First-principles data

Al2SbAs (I-42d), temperature: 300 by Boltzmann equation in the hybrid HSE06+D3 => average κ_L at 300 K (HSE06, BTE) 42.74 W/(m·K), lowest directional lattice thermal conductivity at 300 K from the Boltzmann transport equation with HSE06 40.00 W/(m·K), ratio of largest to smallest principal lattice thermal conductivity at 300 K from the phonon Boltzmann equation at the HSE06 level 1.10, mean relative phonon linewidth at 300 K (BTE, HSE06) 0.25 %, coherence fraction κ_C/κ_L at 300 K (HSE06, BTE) 0.61 %
CuSbS3 (R-3), temperature: 300 by Boltzmann equation in the hybrid HSE06+D3 => average κ_L at 300 K (HSE06, BTE) 11.06 W/(m·K), lowest directional lattice thermal conductivity at 300 K from the Boltzmann transport equation with HSE06 2.40 W/(m·K), ratio of largest to smallest principal lattice thermal conductivity at 300 K from the phonon Boltzmann equation at the HSE06 level 6.41, mean relative phonon linewidth at 300 K (BTE, HSE06) 1.61 %, coherence fraction κ_C/κ_L at 300 K (HSE06, BTE) 1.12 %
ZnAlON (P3m1), temperature: 300 by Boltzmann equation in the hybrid HSE06 => average κ_L at 300 K (HSE06, BTE) 59.72 W/(m·K), lowest directional lattice thermal conductivity at 300 K from the Boltzmann transport equation with HSE06 47.21 W/(m·K), ratio of largest to smallest principal lattice thermal conductivity at 300 K from the phonon Boltzmann equation at the HSE06 level 1.40, mean relative phonon linewidth at 300 K (BTE, HSE06) 0.54 %, coherence fraction κ_C/κ_L at 300 K (HSE06, BTE) 0.11 %
SnGa2CaAs4 (I-42m), temperature: 300 by Boltzmann equation in the hybrid HSE06 => average κ_L at 300 K (HSE06, BTE) 3.33 W/(m·K), lowest directional lattice thermal conductivity at 300 K from the Boltzmann transport equation with HSE06 2.96 W/(m·K), ratio of largest to smallest principal lattice thermal conductivity at 300 K from the phonon Boltzmann equation at the HSE06 level 1.19, mean relative phonon linewidth at 300 K (BTE, HSE06) 1.53 %, coherence fraction κ_C/κ_L at 300 K (HSE06, BTE) 4.33 %
CaTiB2O6 (R-3), temperature: 300 by Boltzmann equation in the hybrid HSE06 => average κ_L at 300 K (HSE06, BTE) 8.48 W/(m·K), lowest directional lattice thermal conductivity at 300 K from the Boltzmann transport equation with HSE06 5.90 W/(m·K), ratio of largest to smallest principal lattice thermal conductivity at 300 K from the phonon Boltzmann equation at the HSE06 level 1.66, mean relative phonon linewidth at 300 K (BTE, HSE06) 1.58 %, coherence fraction κ_C/κ_L at 300 K (HSE06, BTE) 4.44 %
ReSc6O12 (R-3), temperature: 300 by Boltzmann equation in the hybrid HSE06 (remark: without scattering by spins) => average κ_L at 300 K (HSE06, BTE) 4.35 W/(m·K), lowest directional lattice thermal conductivity at 300 K from the Boltzmann transport equation with HSE06 3.92 W/(m·K), ratio of largest to smallest principal lattice thermal conductivity at 300 K from the phonon Boltzmann equation at the HSE06 level 1.33
AlHg2CuTe4 (I-4), temperature: 300 by Boltzmann equation in the hybrid HSE06 => average κ_L at 300 K (HSE06, BTE) 1.55 W/(m·K), lowest directional lattice thermal conductivity at 300 K from the Boltzmann transport equation with HSE06 1.51 W/(m·K), ratio of largest to smallest principal lattice thermal conductivity at 300 K from the phonon Boltzmann equation at the HSE06 level 1.08, mean relative phonon linewidth at 300 K (BTE, HSE06) 3.40 %, coherence fraction κ_C/κ_L at 300 K (HSE06, BTE) 4.00 %
GaZrSe (P4/nmm), temperature: 300, grain: 1 by Boltzmann equation in the hybrid HSE06 (remark: without scattering by electrons; metallic, and in good metals electrons carry most of the heat; the lattice part leaves out scattering by electrons, so may be too high) => average κ_L at 300 K (HSE06, BTE) 10.94 W/(m·K), lowest directional lattice thermal conductivity at 300 K from the Boltzmann transport equation with HSE06 5.17 W/(m·K), ratio of largest to smallest principal lattice thermal conductivity at 300 K from the phonon Boltzmann equation at the HSE06 level 2.67, mean LTC in 1 nm grains at 300 K from Boltzmann transport calculations with the HSE06 hybrid functional 0.990 W/(m·K)
CaAs2P (P-1), temperature: 300 by Boltzmann equation in the hybrid HSE06 => average κ_L at 300 K (HSE06, BTE) 3.25 W/(m·K), lowest directional lattice thermal conductivity at 300 K from the Boltzmann transport equation with HSE06 2.28 W/(m·K), ratio of largest to smallest principal lattice thermal conductivity at 300 K from the phonon Boltzmann equation at the HSE06 level 1.94, mean relative phonon linewidth at 300 K (BTE, HSE06) 1.70 %, coherence fraction κ_C/κ_L at 300 K (HSE06, BTE) 3.31 %
Zn4MgO5 (Cm), temperature: 300 by Boltzmann equation in the hybrid HSE06 => average κ_L at 300 K (HSE06, BTE) 28.41 W/(m·K), lowest directional lattice thermal conductivity at 300 K from the Boltzmann transport equation with HSE06 25.31 W/(m·K), ratio of largest to smallest principal lattice thermal conductivity at 300 K from the phonon Boltzmann equation at the HSE06 level 1.28, mean relative phonon linewidth at 300 K (BTE, HSE06) 0.95 %, coherence fraction κ_C/κ_L at 300 K (HSE06, BTE) 1.34 %
Ho2O2S (P-3m1), temperature: 300 by Boltzmann equation in the hybrid HSE06 => average κ_L at 300 K (HSE06, BTE) 14.65 W/(m·K), lowest directional lattice thermal conductivity at 300 K from the Boltzmann transport equation with HSE06 10.92 W/(m·K), ratio of largest to smallest principal lattice thermal conductivity at 300 K from the phonon Boltzmann equation at the HSE06 level 1.51, mean relative phonon linewidth at 300 K (BTE, HSE06) 1.13 %, coherence fraction κ_C/κ_L at 300 K (HSE06, BTE) 0.64 %
ZnCd4Te5 (I-4), temperature: 300 by Boltzmann equation in the hybrid HSE06 => average κ_L at 300 K (HSE06, BTE) 5.19 W/(m·K), lowest directional lattice thermal conductivity at 300 K from the Boltzmann transport equation with HSE06 4.94 W/(m·K), ratio of largest to smallest principal lattice thermal conductivity at 300 K from the phonon Boltzmann equation at the HSE06 level 1.08, average frequency-normalised phonon broadening at 300 K at the HSE06 level 1.7 %, coherence fraction κ_C/κ_L at 300 K (HSE06, BTE) 2.13 %
SnGa2MgN4 (Pmn21), temperature: 300, grain: 20 by Boltzmann equation in the hybrid HSE06 => average κ_L at 300 K (HSE06, BTE) 62.21 W/(m·K), lowest directional lattice thermal conductivity at 300 K from the Boltzmann transport equation with HSE06 59.73 W/(m·K), ratio of largest to smallest principal lattice thermal conductivity at 300 K from the phonon Boltzmann equation at the HSE06 level 1.12, mean relative phonon linewidth at 300 K (BTE, HSE06) 0.42 %, coherence fraction κ_C/κ_L at 300 K (HSE06, BTE) 0.21 %, isotropically averaged κ_ph for 20 nm grains at 300 K at the HSE06 level 6.64 W/(m·K)
Mg2SbN3 (C2/m), temperature: 300, grain: 50 by Boltzmann equation in the hybrid HSE06 => average κ_L at 300 K (HSE06, BTE) 14.51 W/(m·K), lowest directional lattice thermal conductivity at 300 K from the Boltzmann transport equation with HSE06 13.16 W/(m·K), ratio of largest to smallest principal lattice thermal conductivity at 300 K from the phonon Boltzmann equation at the HSE06 level 1.16, mean relative phonon linewidth at 300 K (BTE, HSE06) 1.41 %, isotropically averaged κ_ph for 50 nm grains at 300 K at the HSE06 level 5.9 W/(m·K)
GaZnAsS (R3m), temperature: 300 by Boltzmann equation in the hybrid HSE06 => average κ_L at 300 K (HSE06, BTE) 19.55 W/(m·K), lowest directional lattice thermal conductivity at 300 K from the Boltzmann transport equation with HSE06 19.43 W/(m·K), ratio of largest to smallest principal lattice thermal conductivity at 300 K from the phonon Boltzmann equation at the HSE06 level 1.01, mean relative phonon linewidth at 300 K (BTE, HSE06) 1.40 %, coherence fraction κ_C/κ_L at 300 K (HSE06, BTE) 1.00 %
CaMgAsO4F (C2/c), temperature: 300 by Boltzmann equation in the hybrid HSE06 => average κ_L at 300 K (HSE06, BTE) 2.08 W/(m·K), lowest directional lattice thermal conductivity at 300 K from the Boltzmann transport equation with HSE06 1.88 W/(m·K), ratio of largest to smallest principal lattice thermal conductivity at 300 K from the phonon Boltzmann equation at the HSE06 level 1.26, mean relative phonon linewidth at 300 K (BTE, HSE06) 4.41 %, coherence fraction κ_C/κ_L at 300 K (HSE06, BTE) 27.05 %
Sr6CdZrB6O18 (R-3), temperature: 300 by Boltzmann equation in the hybrid HSE06 => average κ_L at 300 K (HSE06, BTE) 1.05 W/(m·K), lowest directional lattice thermal conductivity at 300 K from the Boltzmann transport equation with HSE06 0.98 W/(m·K), ratio of largest to smallest principal lattice thermal conductivity at 300 K from the phonon Boltzmann equation at the HSE06 level 1.21, mean relative phonon linewidth at 300 K (BTE, HSE06) 6.05 %, coherence fraction κ_C/κ_L at 300 K (HSE06, BTE) 48.13 %
BeHg3Te4 (P-43m), temperature: 300 by Boltzmann equation in the hybrid HSE06 => average κ_L at 300 K (HSE06, BTE) 1.46 W/(m·K), lowest directional lattice thermal conductivity at 300 K from the Boltzmann transport equation with HSE06 1.46 W/(m·K), ratio of largest to smallest principal lattice thermal conductivity at 300 K from the phonon Boltzmann equation at the HSE06 level 1.00, mean relative phonon linewidth at 300 K (BTE, HSE06) 4.04 %
chalcopyrite BeSiAs2 (I-42d), temperature: 300 by Boltzmann equation in the hybrid HSE06 => average κ_L at 300 K (HSE06, BTE) 138.33 W/(m·K), lowest directional lattice thermal conductivity at 300 K from the Boltzmann transport equation with HSE06 137.28 W/(m·K), ratio of largest to smallest principal lattice thermal conductivity at 300 K from the phonon Boltzmann equation at the HSE06 level 1.02, mean relative phonon linewidth at 300 K (BTE, HSE06) 0.19 %, coherence fraction κ_C/κ_L at 300 K (HSE06, BTE) 0.37 %
InP3O9 (P-1), temperature: 300 by Boltzmann equation in the hybrid HSE06 => average κ_L at 300 K (HSE06, BTE) 2.68 W/(m·K), lowest directional lattice thermal conductivity at 300 K from the Boltzmann transport equation with HSE06 2.49 W/(m·K), ratio of largest to smallest principal lattice thermal conductivity at 300 K from the phonon Boltzmann equation at the HSE06 level 1.17, average frequency-normalised phonon broadening at 300 K at the HSE06 level 2.3 %, fraction of the lattice thermal conductivity due to wave-like tunneling at 300 K with the HSE06 hybrid functional 12.5 %
scheelite-type WBaO4, temperature: 300 by Boltzmann equation in the hybrid HSE06 => average κ_L at 300 K (HSE06, BTE) 2.12 W/(m·K), lowest directional lattice thermal conductivity at 300 K from the Boltzmann transport equation with HSE06 1.94 W/(m·K), ratio of largest to smallest principal lattice thermal conductivity at 300 K from the phonon Boltzmann equation at the HSE06 level 1.14, mean relative phonon linewidth at 300 K (BTE, HSE06) 2.65 %, coherence fraction κ_C/κ_L at 300 K (HSE06, BTE) 9.94 % [experimental value: thermal conductivity 3 W/(m K) (tetragonal)]
AuZnRbS2 (Cmme), temperature: 300 by Boltzmann equation in the hybrid HSE06 => average κ_L at 300 K (HSE06, BTE) 0.72 W/(m·K), lowest directional lattice thermal conductivity at 300 K from the Boltzmann transport equation with HSE06 0.31 W/(m·K), ratio of largest to smallest principal lattice thermal conductivity at 300 K from the phonon Boltzmann equation at the HSE06 level 3.40, mean relative phonon linewidth at 300 K (BTE, HSE06) 6.27 %, coherence fraction κ_C/κ_L at 300 K (HSE06, BTE) 16.23 %
Li2GeO3 (Cmc21), temperature: 300 by Boltzmann equation in the hybrid HSE06 => average κ_L at 300 K (HSE06, BTE) 10.84 W/(m·K), lowest directional lattice thermal conductivity at 300 K from the Boltzmann transport equation with HSE06 8.03 W/(m·K), ratio of largest to smallest principal lattice thermal conductivity at 300 K from the phonon Boltzmann equation at the HSE06 level 1.78, mean relative phonon linewidth at 300 K (BTE, HSE06) 1.71 %, coherence fraction κ_C/κ_L at 300 K (HSE06, BTE) 3.58 %
GeAsS (P-1), temperature: 300 by Boltzmann equation in the hybrid HSE06+D3 => average κ_L at 300 K (HSE06, BTE) 8.37 W/(m·K), lowest directional lattice thermal conductivity at 300 K from the Boltzmann transport equation with HSE06 2.31 W/(m·K), ratio of largest to smallest principal lattice thermal conductivity at 300 K from the phonon Boltzmann equation at the HSE06 level 6.97, mean relative phonon linewidth at 300 K (BTE, HSE06) 0.85 %, coherence fraction κ_C/κ_L at 300 K (HSE06, BTE) 0.54 %